Calculated properties

At the optB88-vdW//rev-vdW-DF2 level, the reaction Ir(hfac)(CO)2* → Ir(hfac)(CO)* + CO* on Ir(111) precovered with 4.3 C2H5 per nm² (1.61 nm² cell, hfac: hexafluoroacetylacetonate) (remark: the same calculation in rev-vdW-DF2 missed its lab check on clean surfaces' barriers) shows an activation barrier from the adsorbed reactant of 0.27 eV and an energy of the transition state less that on the clean surface, both relative to the gas of 0.97 eV.